Simulation summary

Within GGA-PBE, PbSc2TiO6 [R32] (at 6 GPa) is found to have an electron effective mass of 1.85 m_e. Within PBE+D3(BJ), SnF4 [I4/mmm] (at 2 GPa) is found to have an electron effective mass of 0.58 m_e. InB3P4 [P-43m] was studied in SCAN (remark: doubtful: the gap is so narrow that the bands may be inverted), where its electron effective mass equals 0.25 m_e. Within GGA-PBEsol, BiPS4 [I-4] is found to have an electron effective mass of 0.56 m_e. GaScBN3 [P3m1] (on the lattice of GaAlBN3) was studied in r²SCAN (remark: doubtful), where its electron effective mass equals 1.50 m_e. Within vdW-DF-cx, MgZnO2 [Cm] is found to have an electron effective mass of 0.26 m_e. Within GGA-PBEsol, Ga2AlN3 [P3m1] (-1.5% biaxial strain in the (0001) plane) is found to have an electron effective mass of 0.23 m_e. Within LDA, In4SiGe3O14 [R-3m] is found to have an electron effective mass of 0.18 m_e.